Computed values

With PBE+D3(BJ), we obtain for CdI2-type HfSe$_2$ (+3.6% shear strain between [11-20] and [0001]) a strain energy of 1.441 meV atom⁻¹ and a shear stress component of 0.532 GPa.
With PET-OMAD-S (machine-learned potential), we obtain for ordered In$_{0.5}$Al$_{0.5}$Sb [#156] (+2% uniaxial strain along [11-20], other dimensions held) a strain energy of 2.973 meV atom⁻¹ and an axial stress under uniaxial loading (tensile positive) of 1.496 GPa.
Calculations on Pb5STe4 [I4/mmm] (+3.38% shear strain between [001] and [100]) with PET-MAD-S 1.6 (machine-learned potential) yield a strain energy of 1.103 meV atom⁻¹ and a shear stress component of 0.323 GPa.
Calculations on cubic Rb$_3$Bi (+0.8% uniaxial strain along [110]) with PET-OMAD-S (machine-learned potential) yield a strain energy of -0.175 meV atom⁻¹ and an axial stress under uniaxial loading (tensile positive) of -0.097 GPa.
Calculations on ordered TiGe$_{0.5}$Si$_{1.5}$ [#13] (+2% biaxial strain in the (001) plane, other dimensions held) with PET-OMat-S (machine-learned potential) yield a strain energy of 9.809 meV atom⁻¹ and a mean in-plane normal stress in the tension-positive convention of 5.117 GPa.
With DFT (LDA), we obtain for HfSSe [#10] (+3% biaxial strain in the (100) plane, other dimensions held) a strain energy of 17.50 meV atom⁻¹ and a mean in-plane normal stress in the tension-positive convention of 4.405 GPa.
Calculations on ZrWMo2N4 [P2/m] (+3% uniaxial strain along [010], other dimensions held) with PET-MAD-S 1.6 (machine-learned potential) yield a strain energy of 12.32 meV atom⁻¹ and an axial stress under uniaxial loading (tensile positive) of 12.38 GPa.
With PET-OMat-S (machine-learned potential), we obtain for TiW$_4$ [#12] (-0.75% uniaxial strain along [010]) a strain energy of 0.699 meV atom⁻¹ and an axial stress under uniaxial loading (tensile positive) of -1.818 GPa.
With PET-OMat-S+D3(BJ) (machine-learned potential), we obtain for AlGa$_3$B$_4$N$_4$P$_4$ [#187] (+1% biaxial strain in the (0001) plane) a strain energy of 4.972 meV atom⁻¹ and a mean in-plane normal stress in the tension-positive convention of 5.420 GPa.
With RPBE, we obtain for CaSO$_4$ [#216] (-2% uniaxial strain along [111]) a strain energy of 0.854 meV atom⁻¹ and an axial stress under uniaxial loading (tensile positive) of -0.482 GPa.
Calculations on K$_2$HF [#123] (+1% biaxial strain in the (110) plane) with PET-MAD-S 1.6 (machine-learned potential) yield a strain energy of 0.780 meV atom⁻¹ and a mean in-plane normal stress in the tension-positive convention of 0.590 GPa.
Calculations on Hf4NbN5 [I4/mmm] (-1.2% biaxial strain in the (100) plane) with DFT-PBE yield a strain energy of 5.337 meV atom⁻¹ and a mean in-plane normal stress in the tension-positive convention of -6.161 GPa.
With DFT-PBEsol, we obtain for m-HfO$_2$ (+3% biaxial strain in the (001) plane) a strain energy of 25.91 meV atom⁻¹ and a mean in-plane normal stress in the tension-positive convention of 12.10 GPa.
With DFT (r2SCAN), we obtain for V$_2$NbN$_3$ [#174] (+2.25% biaxial strain in the (0001) plane) a strain energy of 20.81 meV atom⁻¹ and a mean in-plane normal stress in the tension-positive convention of 14.52 GPa.
Calculations on LiNaO [#129] (-0.8% biaxial strain in the (001) plane) with MACE-MPA-0+D3(BJ) (machine-learned potential) yield a strain energy of 0.508 meV atom⁻¹ and a mean in-plane normal stress in the tension-positive convention of -1.069 GPa.
With vdW-DF-cx, we obtain for MnWCoNi [#69] (+1.5% biaxial strain in the (001) plane, other dimensions held) (remark: doubtful: it includes the strain energy of another functional's geometry) a strain energy of -12.87 meV atom⁻¹.
Calculations on Nb$_2$O$_5$ [#65] (-0.8% uniaxial strain along [100]) with DFT (r2SCAN) (remark: doubtful: it includes the strain energy of another functional's geometry) yield a strain energy of 2.179 meV atom⁻¹.
With PET-OMAD-S (machine-learned potential), we obtain for Ca$_2$CuO$_2$Cl$_2$ [#139] (+1% biaxial strain in the (001) plane) a strain energy of 1.876 meV atom⁻¹ and a mean in-plane normal stress in the tension-positive convention of 1.894 GPa.
Calculations on an isolated sheet of TiSSe (+1.2% biaxial strain in its plane) with PET-OMAD-S (machine-learned potential) yield a strain energy of 2.230 meV atom⁻¹ and an average in-plane stress σ$_{2D}$ (+ tensile, − compressive) of 0.882 N/m.
Calculations on Mg2CdZn3O6 [Pmmm] (+1.6% biaxial strain in the (001) plane) with PET-OMat-S (machine-learned potential) yield a strain energy of 4.784 meV atom⁻¹ and a mean in-plane normal stress in the tension-positive convention of 4.407 GPa.
Calculations on Sc$_2$GaAlN$_4$ [#156] (-1% biaxial strain in the (0001) plane) with DFT-PBEsol yield a strain energy of 2.038 meV atom⁻¹ and a mean in-plane normal stress in the tension-positive convention of -2.616 GPa.
With PET-OMAD-S (machine-learned potential), we obtain for 8H-SiC [#186] (-1.5% uniaxial strain along [0001]) a strain energy of 3.767 meV atom⁻¹ and an axial stress under uniaxial loading (tensile positive) of -7.828 GPa.
Calculations on CdHg$_2$SeTe$_2$ [#156] (+5.4% shear strain between [1-100] and [11-20]) with Stillinger-Weber (force field) yield a strain energy of 5.499 meV atom⁻¹ and a shear stress component of 1.009 GPa.
With DFT-PBE, we obtain for a sheet of WMoO6 (+3% biaxial strain in its plane) (remark: doubtful) a strain energy of 26.92 meV atom⁻¹.
Calculations on Sn6GeSi9 [R3m] (-1% uniaxial strain along [11-20]) with DFT-PBEsol yield a strain energy of 0.357 meV atom⁻¹ and an axial stress under uniaxial loading (tensile positive) of -0.512 GPa.
Calculations on Mo$_5$Si$_3$ [#193] (-2% uniaxial strain along [0001]) with MACE-MPA-0 (machine-learned potential) yield a strain energy of 6.211 meV atom⁻¹ and an axial stress under uniaxial loading (tensile positive) of -7.127 GPa.
With MACE-MPA-0 (machine-learned potential), we obtain for Mg$_2$ZnHgSTe$_3$ [#25] (-1% biaxial strain in the (001) plane) a strain energy of 0.836 meV atom⁻¹ and a mean in-plane normal stress in the tension-positive convention of -0.434 GPa.
With MACE-MPA-0 (machine-learned potential), we obtain for Na$_2$SO [#157] (-2% biaxial strain in the (0001) plane) a strain energy of 3.277 meV atom⁻¹ and a mean in-plane normal stress in the tension-positive convention of -1.502 GPa.
Calculations on GaB$_2$P$_3$ [#36] (+2.4% biaxial strain in the (100) plane, other dimensions held) with PBE+D3(BJ) yield a strain energy of 16.89 meV atom⁻¹ and a mean in-plane normal stress in the tension-positive convention of 7.449 GPa.
Calculations on CdMg$_4$S$_4$Te [#160] (+2% biaxial strain in the (0001) plane, other dimensions held) with DFT-PBE yield a strain energy of 6.708 meV atom⁻¹ and a mean in-plane normal stress in the tension-positive convention of 2.120 GPa.
With PET-OMat-S (machine-learned potential), we obtain for ordered Zr$_{0.5}$Ti$_{0.5}$Si [#31] (+2% biaxial strain in the (010) plane) a strain energy of 10.22 meV atom⁻¹ and a mean in-plane normal stress in the tension-positive convention of 5.038 GPa.
Calculations on SnGeGaSb3Te8 [Pm] (+2.4% uniaxial strain along [010], other dimensions held) with DFT (LDA) (remark: doubtful) yield a strain energy of 4.033 meV atom⁻¹.